Calculated properties

At the MS-PBEl level, the (10-10) surface of YSc2Pd4In (space group R-3m) (5.4 Å film) (remark: doubtful: it includes the strain energy of another functional's geometry) shows an E_surf of 1.25 J m⁻².
At the r2SCAN meta-GGA level, Ir3Zn7(110) surface (space group C2/m, #12) (14.7 Å film) shows an E_surf of 1.64 J m⁻².
At the HSE06 hybrid DFT level, MgWRh2(110) surface (space group P4/mmm, #123) (4.0 Å film) (remark: doubtful: it includes the strain energy of another functional's geometry) shows an E_surf of 2.32 J m⁻².
At the r2SCAN meta-GGA level, the (11-20) surface of Ag2CuAl2 (space group R3m) (5.7 Å film) shows an E_surf of 1.06 J m⁻².
According to PET-OMAD-S (machine-learned potential), TaPd3(100) surface (space group Pmmn, #59) (4.5 Å film) has an E_surf of 1.87 J m⁻².
According to HSE06 hybrid DFT, the (010) surface of Sc4HfN5 (space group Immm) (4.5 Å film) (remark: doubtful: it includes the strain energy of another functional's geometry) has an E_surf of 1.47 J m⁻².
According to HSE06 hybrid DFT, RuZn3(100) surface (space group I4/mmm, #139) (5.6 Å film) (remark: doubtful: it includes the strain energy of another functional's geometry) has an E_surf of 1.74 J m⁻².
At the r2SCAN meta-GGA level, MgBe2Zn2S5(11-20) surface (space group R3m, #160) (3.7 Å film) shows an E_surf of 0.36 J m⁻².
At the MACE-MPA-0 (machine-learned potential) level, the (100) surface of Ga2O3 (space group Pbcn) (14.7 Å film) shows an E_surf of 1.12 J m⁻².
According to HSE06 hybrid DFT, Ni3Cu(11-20) surface (space group R-3m, #166) (3.7 Å film) (remark: doubtful: it includes the strain energy of another functional's geometry) has an E_surf of 1.67 J m⁻².
At the HSE06 hybrid DFT level, V4C3(11-20) surface (space group R-3m, #166) (7.2 Å film) (remark: doubtful: it includes the strain energy of another functional's geometry) shows an E_surf of 3.47 J m⁻².
According to HSE06 hybrid DFT, PdAg5(100) surface (space group Cmmm, #65) (4.0 Å film) (remark: doubtful: it includes the strain energy of another functional's geometry) has an E_surf of 0.96 J m⁻².
According to TM, NiAgCu2(100) surface (space group I4/mmm, #139) (3.7 Å film) (remark: doubtful: it includes the strain energy of another functional's geometry) has an E_surf of 1.83 J m⁻².
According to r2SCAN+D4, the (100) surface of FrCuO (space group Cmcm) (9.1 Å film) has an E_surf of 0.31 J m⁻².
At the HISS+SOC level, Mg2HfO4(100) surface (space group C2/m, #12) (15.8 Å film) (remark: doubtful: it includes the strain energy of another functional's geometry) shows an E_surf of 0.79 J m⁻².
According to DFT (PBEsol), Fe2Co4CGe2(101) surface (space group I4/mmm, #139) (8.3 Å film) has an E_surf of 2.13 J m⁻².